Calculated properties

Calculations on Bi4Ge5HO14(BO3) in P1 with r²SCANh yield a volume of 14.7 Å³ per atom. Calculations on Sc$_{6}$CoSb$_{2}$ in P$\bar{6}$2m, hexagonal (elements: metals) with r2SCAN yield an energy of the cheapest swap of two unlike atoms of 1.46 eV. With r2SCAN, we obtain for Ho3Tl4 in R-3 (remark: 4f levels left out) a theoretical band gap of 0.00 eV. With r2SCAN, we obtain for the (01-18) surface of Zr4CuAl7 in R-3m a surface energy of 1.96 J/m². With r²SCANh, we obtain for Yb$_{2}$ScTaO$_{6}$ in P2$_{1}$/c, monoclinic a volume of 12.2 Å³ per atom. With r2SCAN, we obtain for BaSnF6 (barium hexafluorostannate) in R-3 a net moment of 0.00 μB per atom. With PBEsol, we obtain for Hf$_{2}$TiOs$_{2}$Pd$_{2}$ in I4/mmm, tetragonal an energy of formation of -0.67 eV per atom. With the study of adsorption in HSE06 (starting from r²SCAN's structures), we obtain for CaNdAlO$_{4}$ (121) in Pnma, orthorhombic an adsorption energy of H by HSE06 of -0.21 eV. With r²SCAN+rVV10, we obtain for InGeI3 in R-3 an energy of formation of -0.33 eV per atom. With r2SCAN, we obtain for ReAsS in Pmn2$_{1}$, orthorhombic a bulk modulus of 167 GPa. With r²SCAN+rVV10, we obtain for Ba2BeSiO2N2 in Cmc21 a bulk modulus of 102 GPa. With r²SCAN+rVV10, we obtain for Cs$_{3}$Sr$_{2}$Ta$_{3}$O$_{10}$ in P2$_{1}$/m, monoclinic a volume of 22.8 Å³ per atom. With r2SCAN, we obtain for LiAlTa$_{2}$Nb$_{2}$O$_{12}$ (201) in C2/m, monoclinic an adsorption energy of whole H2 in r2SCAN of -0.13 eV. Calculations on Mg$_{5}$Zn$_{2}$AlSbTe$_{7}$ in Pmm2, orthorhombic (carriers: holes) with HSE06 with spin-orbit coupling where it matters, at 300 K yield a density-of-states mass of the holes in HSE06 of 0.72 mₑ. Calculations on $\mathrm{Vac_{Te}}$ in NaAlTe$_{2}$ in I4/mcm, tetragonal with the study of a defect in DD-RSH-CAM (with r²SCAN+rVV10's lattice and size correction) yield a defect's donor level by DD-RSH-CAM, below the conduction-band bottom of 1.10 eV and a distance of the anion vacancy's deepest level from a band edge, by DD-RSH-CAM of 1.10 eV. With r2SCAN, we obtain for Cu$_{2}$C$_{3}$Se$_{2}$ in P$\bar{3}$m1, trigonal a volume of 17.1 Å³ per atom. With r2SCAN, we obtain for NaCa$_{5}$Nb$_{6}$O$_{19}$ in P2$_{1}$, monoclinic (remark: with most of the surface rearranged) a mean surface energy of the equilibrium shape of 0.80 J/m², a share of the equilibrium shape on its main form of face of 53 %, a flatness of the equilibrium shape of 2.33, an elongation of the equilibrium shape of 1.08 and a formation energy of a 5 nm particle of -2.958 eV per atom. With r2SCAN, we obtain for Mo$_{2}$CuZn$_{2}$Ga in C2/m, monoclinic a volume of 13.5 Å³ per atom. With HSE06, we obtain for pyrochlore Ho$_{2}$Ti$_{2}$O$_{7}$ (remark: 4f moments left out) a net moment of 0.00 μB per atom. Calculations on Na$_{14}$Li in P4$_{2}$/mnm, tetragonal with r2SCAN yield a shear modulus of 3 GPa and a Young's modulus of 8 GPa. With r2SCAN, we obtain for the (001) surface of BeCoAlO4 in P4122 (no spin) (remark: may be polar) a surface energy of 2.39 J/m². Calculations on Ca5Ge2Te2 in Cmce (elements: metals) with r2SCAN yield an energy of the cheapest swap of two unlike atoms of 2.09 eV. With HSE06, we obtain for Ba2ZnGaAsO3 in P21/c a theoretical least direct gap of 1.23 eV and a theoretical band gap with spin-orbit coupling of 1.12 eV. With r²SCAN+D4, we obtain for GaGeH$_{3}$CO$_{3}$ in R$\bar{3}$, rhombohedral a density of 3.21 g/cm³ and an energy above competing phases of 39 meV/atom. Calculations on Li2NbO3 in Immm with r²SCAN+rVV10 yield a net moment of 0.00 μB per atom. Calculations on Mg$_{8}$ScZr$_{7}$N$_{16}$ in P$\bar{4}$2m, tetragonal with r2SCAN yield a net moment of 0.00 μB per atom. Calculations on CuSc7S6 in R-3 with r2SCAN yield a net moment of 0.00 μB per atom. With r2SCAN, we obtain for Ba$_{3}$Ca$_{4}$H$_{12}$Br$_{2}$ in P$\bar{6}$, hexagonal a net moment of 0.00 μB per atom. Calculations on NiPdP$_{4}$ in P2/c, monoclinic with r²SCAN+rVV10 yield a net moment of 0.00 μB per atom. With r²SCAN+rVV10, we obtain for Mg$_{2}$CdN$_{2}$ in P$\bar{3}$m1, trigonal a net moment of 0.00 μB per atom. Calculations on the (0001) surface of CuZnSe2 in R3m (sites: 1) with RPA, on RPBE's structures yield an adsorption energy of H in the RPA of -1.06 eV. With HSE06, we obtain for GeAs$_{2}$ in Pbam, orthorhombic a theoretical least direct gap of 1.48 eV and a theoretical band gap with spin-orbit coupling of 1.45 eV. In the lab, GeAs2 (Pbam) shows a band gap of 1.06 eV (orthorhombic GeAs2 type).